Within HSE06, triclinic TlBi₇In₃IrTa₄O₂₈ (space group P1) is found to have a magnetic moment of 0.00 μB/atom.